Computed values

r2SCAN+U gives a (31-2) slab of Mg₄VO₅ [C2/m] (on: cation) an adsorption energy of O on a metal or metalloid ion of -0.78 eV.
r2SCAN+U predicts that the (10-12) surface of Ca2VO3 [P-3m1] (on: cation) has an adsorption energy of O on a metal or metalloid ion of -0.71 eV.